Computed values

When the reaction CH3NHCCH2* → CH2CNHCH2* + H* on Ru(0001) is calculated with r²SCAN+rVV10//rev-vdW-DF2 (remark: not checked against measurements), the ΔEr (each adsorbed species calculated separately) is -0.25 eV.

We ran rev-vdW-DF2 on H* + Ti(CH3)Cl3* → CH4* + TiCl3* on Si-terminated C54-structured TiSi2(111) (remark: this method puts whole depositions too far uphill) and found that its ΔEr (each adsorbed species calculated separately) is -0.46 eV.

We ran optB88-vdW//rev-vdW-DF2 on dissociation of adsorbed CH3C into CH2C* and H* on Al-terminated Al3Ti(110) (remark: not checked against measurements) and found that its ΔEr (each adsorbed species calculated separately) is 0.28 eV.

When the reaction imidazole → N2C3H3* + H* (by N-H scission) on bare copper(111) (0.88 nm² cell) is calculated with optB88-vdW//r²SCAN+rVV10 (remark: not checked against measurements), the reaction energy with the products still adsorbed and the surface annealed, referenced to the separated reactants is -0.14 eV.

We ran rev-vdW-DF2//r²SCAN+rVV10 on the reaction NH2* + Si(OH)(OtBu)3 → C12H27O4Si* + NH3 (Si(OH)(OtBu)3 = tris(tert-butoxy)(hydroxy)silane) on a-Si3N4 with 4.3 NH2/nm² and 4.3 NH/nm² (1.16 nm² cell) (remark: not checked against measurements; its edge-sharing tetrahedra may be unusually reactive; one patch of a glass that a learned potential made; the slab has a lower form) and found that its reaction energy including product desorption, relative to the separated reactants is -1.35 eV and its ΔE_rxn (separated reactants → separated products, surface annealed) is -1.55 eV.

We ran optB88-vdW//rev-vdW-DF2 on the reaction MoOCl3* + B* → MoOCl2* + BCl* on the Mo(110) surface (remark: this method puts whole depositions too far uphill) and found that its ΔEr (each adsorbed species calculated separately) is 0.29 eV.

We ran r²SCAN+rVV10//rev-vdW-DF2 on dissociation of adsorbed TaCl2 into TaCl* and Cl* on Al-terminated Al3Ta(110) (remark: this method puts whole depositions too far uphill) and found that its ΔEr (each adsorbed species calculated separately) is 0.37 eV.

When the reaction O-H* + HfI4 → O-HfI3* + HI at a full inhibitor layer of butanethiol (bound by BuSH + OH* → C4H9S* + H2O; 3.3 per nm²), less one molecule per cell, on a-HfO2 slab with 6.7 surface OH per nm² (1.19 nm² cell) is calculated with r²SCAN+rVV10 (remark: not checked against measurements; one patch of a glass that a learned potential made), the reaction energy from the separated reactants to the adsorbed products is -0.96 eV.

We ran ωB97M-V//r²SCAN+rVV10 on the reaction O-H* + Si3H8 → O-SiH(SiH3)2* + H2 on amorphous Si2N2O slab bearing NH2 (1.7 nm⁻²), OH (3.4 nm⁻²) and NH (3.4 nm⁻²) (1.18 nm² cell) (remark: not checked against measurements; its edge-sharing tetrahedra may be unusually reactive; one patch of a glass that a learned potential made; the slab has a lower form) and found that its reaction energy from the separated reactants to the adsorbed products is -1.10 eV and its reaction energy including product desorption, relative to the separated reactants is -1.10 eV.

When C2H4(ads) → CH2CH(ads) + H(ads) on tetragonal MoSi2(110) (Mo/Si termination) is calculated with optB88-vdW//rev-vdW-DF2 (remark: not checked against measurements), the ΔEr (each adsorbed species calculated separately) is 0.16 eV.

When the reaction O-H* + SiPh(OMe)3 → O-SiPh(OMe)2* + MeOH (SiPh(OMe)3 = trimethoxy(phenyl)silane) on a-Al2O3 slab with 7.2 surface OH per nm² (2.22 nm² cell) is calculated with rev-vdW-DF2//r²SCAN+rVV10 (remark: not checked against measurements; one patch of a glass that a learned potential made; the slab has a lower form), the reaction energy from the separated reactants to the adsorbed products is -1.44 eV, the reaction energy including product desorption, relative to the separated reactants is -0.66 eV and the E_des of the gaseous product is 0.79 eV.

We ran optB88-vdW//rev-vdW-DF2 on Si3H8(ads) → SiH3SiH2(ads) + SiH3(ads) on IrSi(011) with Si termination, axes b < a < c (remark: not checked against measurements; an adsorbate has partly split) and found that its ΔEr (each adsorbed species calculated separately) is -2.67 eV.

We ran RPBE//rev-vdW-DF2 on the elementary step CCCCC* → CCC* + C2* on NiSi(111) with mixed Ni/Si termination (remark: not checked against measurements; the surface itself rearranges) and found that its ΔEr (each adsorbed species calculated separately) is -0.30 eV.

We ran rev-vdW-DF2 on the reaction RhH(CO)2* → RhH(CO)* + CO* on Rh(111) (remark: this method puts whole depositions too far uphill) and found that its ΔEr (each adsorbed species calculated separately) is 0.01 eV.

We ran optB88-vdW//rev-vdW-DF2 on the surface reaction CH3OH(ads) → CH3O(ads) + H(ads) on the Mo/N-terminated (001) plane of β-Mo2N (remark: not checked against measurements) and found that its ΔEr (each adsorbed species calculated separately) is -0.69 eV.

When the reaction SiMe2(NMe2)2 → SiMe2(NMe2)* + NMe2* (SiMe2(NMe2)2 = bis(dimethylamino)dimethylsilane) on clean (100) surface of TiN (1.16 nm² cell) is calculated with RPBE//r²SCAN+rVV10 (remark: not checked against measurements), the reaction energy with the products still adsorbed and the surface annealed, referenced to the separated reactants is 0.97 eV.

When the reaction MoO2Cl2 → MoOCl2* + O* on clean (100) surface of TiC (1.21 nm² cell) is calculated with RPBE//r²SCAN+rVV10 (remark: not checked against measurements; a structure isn't fully relaxed), the reaction energy from the separated reactants to the adsorbed products is -0.28 eV.

We ran optB88-vdW//rev-vdW-DF2 on the reaction SiHN(CH3)2* → N(CH3)2* + SiH* on Si-terminated NbSi2(10-12) (remark: not checked against measurements) and found that its ΔEr (each adsorbed species calculated separately) is -0.43 eV.

We ran optB88-vdW//r²SCAN+rVV10 on the reaction HfCp(NMe2)3 → Hf(C5H5)(NMe2)2* + NMe2* (HfCp(NMe2)3 = (cyclopentadienyl)tris(dimethylamido)hafnium) at a full inhibitor layer of isopropanol (bound by iPrOH → C3H7O* + ½ H2; 4.0 per nm²), less one molecule per cell, on bare tungsten(110) (1.48 nm² cell) (remark: not checked against measurements; a product has no bond to the surface, and might desorb; the inhibitors move aside, over an unknown barrier) and found that its reaction energy from the separated reactants to the adsorbed products is 0.74 eV.

When the reaction O-H* + MoCp2H2 → O-MoH(C5H5)2* + H2 (MoCp2H2 = bis(cyclopentadienyl)dihydridomolybdenum) at a full inhibitor layer of bis(dimethylamino)dimethylsilane (bound by SiMe2(NMe2)2 + H* → SiC4H12N* + C2H7N; 2.1 per nm²) on a-SiO2 slab with 4.1 surface OH per nm² (1.45 nm² cell) is calculated with HSE06-D3(BJ)//r²SCAN+rVV10 (remark: not checked against measurements; one patch of a glass that a learned potential made; the separated products may be too high; the slab has a lower form), the reaction energy including product desorption, relative to the separated reactants is 0.61 eV.

When Rh(C2H4)* → Rh* + C2H4* on the Al/Rh-terminated (110) surface of RhAl is calculated with r²SCAN+rVV10//rev-vdW-DF2 (remark: this method puts whole depositions too far uphill), the ΔEr (each adsorbed species calculated separately) is 0.30 eV.

We ran optB88-vdW//rev-vdW-DF2 on the reaction SiI3CH3* → CH3* + SiI3* on Si-terminated TiSi(210) (axes b < c < a) (remark: not checked against measurements; an adsorbate has partly split) and found that its ΔEr (each adsorbed species calculated separately) is 0.05 eV.

When the reaction ScCp2* + AlH(CH3)2Cl* → Sc(CH3)Cp2* + AlH(CH3)Cl* on Al/Sc-terminated Al3Sc(111) is calculated with r²SCAN+rVV10//rev-vdW-DF2 (remark: this method puts whole depositions too far uphill), the ΔEr (each adsorbed species calculated separately) is 0.23 eV.

When the etch step (*Si)SiF3 + F2(g) → *SiF + SiF4(g) (F2 breaking the last Si-Si back bond; once the site has reacted with 2 F2) on Si(111) with one F on each top Si atom (1.15 nm² cell) is calculated with HSE06-D3(BJ)//r²SCAN+rVV10 (remark: not checked against measurements; an adsorbed atom starts beneath the surface; other bonds change too), the ΔE_rxn (separated reactants → adsorbed products, before desorption) is -7.13 eV.